Computed values

According to r2SCAN+rVV10, the reaction O-WCl4* + H2S → O-WCl3(SH)* + HCl (co-reactant's ligand exchange; following O-H* + WCl5 → O-WCl4* + HCl; the grafted W is bonded to one O and one OH of the surface) on OH-terminated α-cristobalite SiO2(101), 4.9 single SiOH/nm² (A = 1.63 nm² per surface cell) (remark: this method missed its lab check on barriers; the saddle may be that of another motion) has an activation barrier from the adsorbed state of 0.76 eV, an E_TS relative to separated reactants of -0.11 eV, a reverse reaction barrier relative to the adsorbed product state of 0.01 eV and an overall activation energy, largest rise from any state to a later one, with desorption included of 0.94 eV.

At the HSE06 level, V_O near the a-Y2O3/a-SiO2 interface (depth 1.3 Å in a-Y2O3 from interface 1, site with 4 Y bonds, Fermi level at the a-Y2O3 valence-band maximum, referenced to O2 molecules) (remark: one site in one model; not converged with the cell's size; a lower structure may be missing; not checked against measurements) shows an E_f (q = +2) of -1.26 eV.

At the HSE06 ΔSCF on r2SCAN+rVV10 geometries level, an N atom (bonded to 2 C and Si, and to Si of the surface) of intact adsorbed SiMe3(NMe2) on bare 2×2 adatom–rest-atom reconstructed (111) face of Si (0.65 nm⁻² coverage) (remark: not checked against measurements; the real surface's full reconstruction is left out) shows a N 1s core-electron binding energy (CEBE) relative to that of N with 2 C and one Si as bonded neighbours in the free Me3SiNMe2 molecule of 1.73 eV.

According to r2SCAN+rVV10, (0001)-oriented wurtzite Al0.67Sc0.33N between short-circuited titanium-terminated TiN(111) electrodes (8 cation planes thick, ordered alloy with zigzag chains of the rarer cation, rock-salt TiN strained to fit the film, single domain, with In in place of all the outermost cations at its top interface, polarized away from the top interface, at the interface that the polarization points away from) (remark: not checked against measurements; the electrode is strained by up to 5.6%; an interface reacted) has a d(outermost film cations–first electrode plane) of 3.28 angstrom, an out-of-plane buckling of the electrode's atomic layer adjacent to the film of 0.14 angstrom, a Bader charge per unit area of the electrode half nearer the interface of 12.91 e/nm², an average net Bader charge of the outermost N in the film of -1.48 e and a maximum N–cation rumpling at the film's termination (positive for N outward) of 2.22 angstrom.

According to HSE06 on r2SCAN geometries, InAlP2 (P-4m2) with Be on 12.5% of the Al sites (1.4×10²¹ cm⁻³) (ordered alloy, periodic array of neutral dopants, at the undoped r2SCAN lattice, no spin-orbit coupling) (remark: this method missed its lab check) has a m*_opt (holes) of 0.654 m_e and a plasma energy E_p without background dielectric screening of 1.69 eV.

At the r²SCAN level, antipolar orthorhombic (Pbca) Hf0.75Zr0.25O2 doped with 6.25 cat.% Al, charge-compensated by oxygen vacancies on 1.56% of the O sites (fully relaxed Hf23Zr7Al2O63 supercell, one special quasi-random structure) (remark: not checked against measurements) shows an E − E_Pca2_1 of 1.8 meV per formula unit.

At the PBEsol ΔSCF on r2SCAN geometries level, a Ta-on-Ti substitution in rutile titanium dioxide (charge +1, atom: O with 1 Ta at 1.97 Å and 2 Ti at 2.00 Å, 2.0 Å from the defect) (remark: such values missed their lab check) shows a ΔBE(O 1s) vs. defect-free bulk of 0.23 eV.

At the r²SCAN level, nitrogen incorporated in place of oxygen in an amorphous Ga-Zn-O network (Ga-to-Zn ratio of 1 to 2) (at the oxygen site bound to gallium at 1.86 and 1.88 Å and to zinc at 1.96 Å before defect formation) (remark: a learned potential made the glass; not checked against measurements, and a related check on crystals missed; one site in one model) shows an O vacancy filling energy relative to ½N2 (q = 0 empty, q = -1 filled, E_F at the CBM, negative if exothermic) of -0.72 eV and an O vacancy filling energy relative to ½N2 (q = +2 empty, q = -1 filled, E_F at the CBM, negative if exothermic) of -1.21 eV.

According to HSE06 on r2SCAN geometries, an O atom (bonded to 1 In and 2 Ga; to 1 In and 3 Ga without the defect; 2.60 Å from the defect) at an O vacancy holding one H (charge -1; as H on metal; the missing O was bonded to 1 In, 2 Ga and 1 Zn; nearest metals Zn at 1.6 Å, Ga at 2.0 Å, Ga at 2.1 Å, In at 2.5 Å and Ga at 2.9 Å) in amorphous In-Ga-Zn oxide (In:Ga:Zn = 2:3:1) (remark: such values missed their lab check; a learned potential made the glass; it may ionize in a larger cell; metals trap two of the electrons, and in HSE06 such forms are almost never as stable as charge +1) has an electric quadrupole coupling constant C_Q of the O-17 nucleus of -5.10 MHz.

At the RPBE on r2SCAN geometries level, In on Si's site in TiSi2 (Cmcm) (the lowest of the inequivalent sites, rich limits set by the pure elements or spontaneous vacancies, ignoring other compounds) (remark: not checked against measurements) shows a solution energy of In under Ti-rich conditions, relative to bulk In of 0.70 eV and a solution energy of In under Si-rich conditions, relative to bulk In of 1.39 eV.

According to PBEsol on HSE06 geometries, a Ga-on-Hf substitution adjacent to a F-on-O substitution in HZO (No. 7) (polar orthorhombic phase, Hf and Zr in alternate (001) planes, charge +1, spin 1/2, on the O site with 2 Hf and 1 Zr at a mean 2.11 Å, about C1 symmetry, nucleus: Zr with 7 O at 2.02 to 2.37 Å, 2.37 Å from the atom with the most spin) (remark: a lower, rearranged state exists; the isotropic part is numerically unsure by about 3 MHz; the isotropic part lacks core polarization) has an isotropic component of the ⁹¹Zr hyperfine tensor of 7.18 MHz.

According to r2SCAN on HSE06 geometries, a Ca-on-Al substitution adjacent to a C-on-Al substitution in corundum (alumina) (charge +1, spin 1/2, about C1 symmetry, nucleus: O with 2 Al at 1.80 to 1.83 Å and 1 Ca at 2.08 Å, with the most spin) (remark: a lower, rearranged state exists; in a test radical the isotropic part was over 25% off the all-electron value) has a ¹⁷O hyperfine coupling (A_xx + A_yy + A_zz)/3 of -107 MHz and a ¹⁷O dipolar hyperfine coupling T (A∥ = a_iso + 2T) of -97.9 MHz.

According to GGA-PBEsol, the ferroelectric orthorhombic phase of ZrO2 with 12.5% Ce on cation sites, the dopants filling neighbouring cation layers perpendicular to [100] one after another (fully relaxed Zr28Ce4O64 supercell) has a mean static dielectric constant at fixed strain of 29.3, a clamped static relative permittivity along a (long axis) of 24.6, an ε_b at fixed strain (static) of 31.1 and an ε_c at fixed strain (static, polar axis) of 32.2.

At the r2SCAN on r2SCAN+rVV10 geometries level, a surface N atom (bonded to H and Si, and to V of the adsorbate; donating an H bond to N; level with the adsorbate-free surface's top heavy atom) beside the adsorbed product of the step N-H* + VOCl3 → N-VOCl2* + HCl on NH2/NH-terminated β-Si3N4(0001) with 6.0 NH2 nm⁻² and 6.0 NH nm⁻² (0.67 nm⁻² coverage) (remark: the product may have lower forms) shows a Bader charge on N in the ground state of -1.55 e.

According to HSE06 ΔSCF on r2SCAN+rVV10 geometries, an F atom (in CHF2; bonded to C, and to Hf of the surface) of reacted CF2 (turned into CHF2 (with H from the slab, on Hf and O)) on am-HfO2 with a surface OH concentration of 6.7 per nm² (0.84 nm⁻² coverage) (remark: its lab check passed, but had no case like this; one small patch, and a learned potential made the glass; other products may be lower) has a BE(F 1s) relative to E_vac of the surface prior to adsorption (single-line experimental calibration) of 690.89 eV.

According to r2SCAN on HSE06 geometries, Be on C's site next to O on C's site in C (Fd-3m) (charge -1, spin 1/2, about Cs symmetry, nucleus: C with 4 C at 1.53 to 1.55 Å, 2.32 Å from the atom with the most spin, mean of 2 alike) (remark: in a test radical the isotropic part was over 25% off the all-electron value) has an A_iso(¹³C) of 46.9 MHz and a dipolar part of the ¹³C hyperfine interaction, (A∥ − A_iso)/2 of 4.59 MHz.